First-principles data

At the r2SCAN on r2SCAN+rVV10 geometries level, an F atom (in F6Mo; bonded to Mo, and to Al of the surface; one of 4 alike) of reacted MoF6 (turned into F6MoO (with O from the slab, on Al)) on amorphous Al₂O₃ surface with F at an areal density of 7.2 atoms/nm² (coverage 0.90 per nm²) (remark: one small patch, and a learned potential made the glass; the surface is metastable, as it has a lower form; other products may be lower) shows a F Bader charge (ground state) of -0.71 e, a Bader charge of F with the core hole (hole charge included) of -0.02 e, a Bader electrons gained by the adsorbate upon core-hole creation (overestimates the charge transfer) of 0.22 and an initial-state ΔBE(F 1s) range across like atoms (max − min) of 0.64 eV.